r2SCAN+rVV10 gives Hf2GeTe2 (P-3c1) a formation energy per atom of -0.86 eV atom⁻¹.